According to B2GP-PLYP-D3(BJ)//ωB97X-D3(BJ), the gas-phase ion-pair formation e⁻ + CuF(OH) → Cu(OH)⁺ + F⁻ + e⁻ (remark: not checked against measurements) has a thermochemical threshold at 0 K of 9.29 eV.
At the r2SCAN-D4//ωB97X-D3(BJ) level, the gas-phase dissociative ionization e⁻ + V(NH2) → V⁺ + NH2 + 2 e⁻ (remark: not checked against measurements) shows a thermochemical threshold at 0 K of 10.33 eV.
At the ωB97M-V//ωB97X-D3(BJ) level, the gas-phase ion-pair formation e⁻ + AlMe2(OSiH3) → AlMe(OSiH3)⁺ + CH3⁻ + e⁻ (remark: not checked against measurements) shows a thermochemical threshold at 0 K of 9.99 eV.
At the B2GP-PLYP-D3(BJ)//ωB97X-D3(BJ) level, the gas-phase electron–ReO3(OH) collision process yielding the ReO2(OH)⁺ fragment ion, a neutral O atom and 2 free electrons (remark: not checked against measurements) shows a thermochemical threshold at 0 K of 15.46 eV.
At the PBE0-D3(BJ)//ωB97X-D3(BJ) level, dissociative electron ionisation of an isolated SbH2 molecule giving neutral SbH, H⁺ and 2 outgoing electrons (remark: not checked against measurements) shows a thermochemical threshold at 0 K of 16.20 eV.
According to PBE0-D3(BJ)//ωB97X-D3(BJ), the gas-phase electron–SnHF collision process yielding the SnF⁺ fragment ion, a neutral H atom and 2 free electrons (remark: not checked against measurements) has a thermochemical threshold at 0 K of 9.74 eV.
At the PBE0-D3(BJ)//ωB97X-D3(BJ) level, the gas-phase dissociative electron attachment e⁻ + PbCl → Pb + Cl⁻ (remark: not checked against measurements; an atom's spin-orbit lowering may be too small) shows a thermochemical threshold at 0 K of -0.21 eV.
According to PBE0-D3(BJ)//ωB97X-D3(BJ), the gas-phase dissociative ionization e⁻ + HfCp2(OH)2 → HfCp2(OH) + OH⁺ + 2 e⁻ (remark: not checked against measurements) has a thermochemical threshold at 0 K of 17.61 eV.
At the ωB97M-V//ωB97X-D3(BJ) level, the gas-phase dissociative electron attachment e⁻ + HtBu-amd → (CH3)3CNHC(CH2)NC(CH3)3⁻ + H (parent molecule: N,N'-di-tert-butylacetamidine) (remark: not checked against measurements) shows a thermochemical threshold at 0 K of 2.67 eV.
At the CCSD(T)//ωB97X-D3(BJ) level, the gas-phase ion-pair formation e⁻ + PH2(SMe) → PH2⁺ + SMe⁻ + e⁻ (remark: not checked against measurements) shows a thermochemical threshold at 0 K of 10.67 eV.
At the PBE0-D3(BJ)//ωB97X-D3(BJ) level, the gas-phase dissociative electron attachment e⁻ + HtBu-amd → tBu-amd⁻ + H (parent molecule: N,N'-di-tert-butylacetamidine) (remark: not checked against measurements) shows a thermochemical threshold at 0 K of 2.19 eV.
At the r2SCAN-D4//ωB97X-D3(BJ) level, the gas-phase dissociative electron attachment e⁻ + ZnEt(SiMe3) → Zn(SiMe3) + C2H5⁻ (remark: not checked against measurements) shows a thermochemical threshold at 0 K of 2.90 eV.
According to PBE0-D3(BJ)//ωB97X-D3(BJ), the gas-phase dissociative ionization e⁻ + Nb(NtBu)(NEt2) → Nb(NEt2)⁺ (rearranged) + NtBu + 2 e⁻ (remark: not checked against measurements; a ground state's spin is unsure) has a thermochemical threshold at 0 K of 10.60 eV.
According to B2GP-PLYP-D3(BJ)//ωB97X-D3(BJ), the gas-phase dissociative electron attachment e⁻ + MgH(tBu) → Mg(tBu) + H⁻ (remark: not checked against measurements) has a thermochemical threshold at 0 K of 2.23 eV.
At the r2SCAN-D4//ωB97X-D3(BJ) level, the gas-phase dissociative electron attachment e⁻ + GeCl2(NHMe2) → GeCl2⁻ + HNMe2 (remark: not checked against measurements) shows a thermochemical threshold at 0 K of -0.33 eV.
At the PBE0-D3(BJ)//ωB97X-D3(BJ) level, the gas-phase dissociative electron attachment e⁻ + CoCl2(NHMe2) → CoCl(NHMe2) + Cl⁻ (remark: not checked against measurements) shows a thermochemical threshold at 0 K of 0.31 eV.
At the r2SCAN-D4//ωB97X-D3(BJ) level, the gas-phase dissociative electron attachment e⁻ + SiMeI2 → SiMeI⁻ + I (remark: not checked against measurements) shows a thermochemical threshold at 0 K of 0.88 eV.
According to CCSD(T)//ωB97X-D3(BJ), the gas-phase dissociative electron attachment e⁻ + ZrCl3 → ZrCl2⁻ + Cl (remark: not checked against measurements) has a thermochemical threshold at 0 K of 3.70 eV.
According to r2SCAN-D4//ωB97X-D3(BJ), the gas-phase dissociative electron attachment e⁻ + CH2FCH=CH2 → allyl⁻ + F (parent molecule: 3-fluoropropene, allyl: allyl radical) (remark: not checked against measurements) has a thermochemical threshold at 0 K of 3.58 eV.
According to PBE0-D3(BJ)//ωB97X-D3(BJ), the gas-phase dissociative ionization e⁻ + Al(allyl)2 → Al(allyl) + allyl⁺ + 2 e⁻ (remark: not checked against measurements) has a thermochemical threshold at 0 K of 9.43 eV.
At the PBE0-D3(BJ)//ωB97X-D3(BJ) level, dissociative electron ionisation of an isolated MoO2I molecule giving neutral MoOI, O⁺ and 2 outgoing electrons (remark: not checked against measurements) shows a thermochemical threshold at 0 K of 19.85 eV.
At the PBE0-D3(BJ)//ωB97X-D3(BJ) level, dissociative electron attachment to gas-phase CHF=CF giving H⁻ + C2F2 (parent molecule: 1,2-difluorovinyl radical) (remark: not checked against measurements) shows a thermochemical threshold at 0 K of 2.21 eV.
According to B2GP-PLYP-D3(BJ)//ωB97X-D3(BJ), the OH⁻ + IrCl fragmentation channel in DEA to gaseous IrCl(OH) (remark: not checked against measurements) has a thermochemical threshold at 0 K of 2.06 eV.
At the CCSD(T)//ωB97X-D3(BJ) level, the gas-phase dissociative electron attachment e⁻ + BH2(NEt2) → BH(NEt2) + H⁻ (remark: not checked against measurements) shows a thermochemical threshold at 0 K of 3.80 eV.
At the PBE0-D3(BJ)//ωB97X-D3(BJ) level, the electron-induced dipolar dissociation of gaseous HfF3(NH2) into F⁻ and HfF2(NH2)⁺ (remark: not checked against measurements) shows a thermochemical threshold at 0 K of 10.71 eV.
According to r2SCAN-D4//ωB97X-D3(BJ), the gas-phase dissociative electron attachment e⁻ + IrH(PF3)2 → Ir(PF3)2⁻ + H (remark: not checked against measurements) has a thermochemical threshold at 0 K of 0.45 eV.
According to CCSD(T)//ωB97X-D3(BJ), the gas-phase ion-pair formation e⁻ + CH2FCH2 → CH2FCH⁺ (rearranged) + H⁻ + e⁻ (parent molecule: 2-fluoroethyl radical) (remark: not checked against measurements) has a thermochemical threshold at 0 K of 10.93 eV.
According to ωB97M-V//ωB97X-D3(BJ), the reaction RhCl(CO)3(g) + e⁻ → RhCl(CO)2⁻(g) + CO⁺(g) + e⁻ (remark: not checked against measurements) has a thermochemical threshold at 0 K of 13.33 eV.
According to r2SCAN-D4//ωB97X-D3(BJ), the gas-phase dissociative ionization e⁻ + EtNH2 → CH2NH2⁺ + CH3 + 2 e⁻ (parent molecule: ethylamine) has a thermochemical threshold at 0 K of 9.58 eV.
According to r2SCAN-D4//ωB97X-D3(BJ), the gas-phase dissociative electron attachment e⁻ + W(tBu)F5 → WF5⁻ + tBu (remark: not checked against measurements) has a thermochemical threshold at 0 K of -0.29 eV.
According to ωB97M-V//ωB97X-D3(BJ), the gas-phase dissociative ionization e⁻ + Ge(iPr)Cl3 → Ge(iPr)Cl2⁺ + Cl + 2 e⁻ (remark: not checked against measurements) has a thermochemical threshold at 0 K of 11.45 eV.
At the PBE0-D3(BJ)//ωB97X-D3(BJ) level, the electron-attachment-induced fragmentation of vapor-phase BHCl into BCl⁻ and neutral H (remark: not checked against measurements) shows a thermochemical threshold at 0 K of 2.76 eV.